Computed values

Al1 Ru4 Ta3 (R-3m), (11-20) surface plane, 10.9 Å slab by TM → average DOS within approximately ±0.2 eV of the Fermi level 0.525 states/eV per atom
Ag7 Pt3, film with its surfaces parallel to the (110) planes, approximately 9 Å thick, {111} in cubic notation by PBEsol → average DOS within approximately ±0.2 eV of the Fermi level 0.541 states/eV per atom
Ag5 Sn1 (Cmmm) by PBEsol → average DOS within approximately ±0.2 eV of the Fermi level 0.282 states/eV per atom
Ag2 Bi1 In3 (Fmm2) by PBEsol → average DOS within approximately ±0.2 eV of the Fermi level 0.430 states/eV per atom
Al1 Bi1 S2 (P2/c), (001) surface plane, 11.8 Å slab by TASK → average DOS within approximately ±0.2 eV of the Fermi level 0.143 states/eV per atom
Cu1 Nb1 Ru1 (I4mm), (110) surface plane, 4.6 Å slab by r2SCAN → average DOS within approximately ±0.2 eV of the Fermi level 0.893 states/eV per atom
Rh1 Sb2 Sr6 (P-62m), (10-10) surface plane, 15.0 Å slab by PBEsol (remark: doubtful) → average DOS within approximately ±0.2 eV of the Fermi level 0.566 states/eV per atom
Ge2 Pd1 Pt5 Si1 (Amm2), (010) surface plane, 22.8 Å slab by r2SCAN → average DOS within approximately ±0.2 eV of the Fermi level 0.239 states/eV per atom
Al1 Ti1 (R-3m), (10-11) surface plane, 10.0 Å slab by r2SCAN+D3(BJ)-ATM → average DOS within approximately ±0.2 eV of the Fermi level 0.881 states/eV per atom
Nb7Ir6 (R-3m), (10-11) surface, 8.9 Å film by LDA → average DOS within approximately ±0.2 eV of the Fermi level 1.036 states/eV per atom
Pt1 Ru2 Ti3 (P4/mmm), (101) surface plane, 8.8 Å slab by HISS → average DOS within approximately ±0.2 eV of the Fermi level 0.406 states/eV per atom
Ni1 Si1 V1 (Pnma), (010) surface plane, 3.5 Å slab by r2SCAN → average DOS within approximately ±0.2 eV of the Fermi level 0.781 states/eV per atom, electron spin polarization in an energy window around EF 38.62 %, largest local spin magnetic moment μ_spin 1.329 μ_B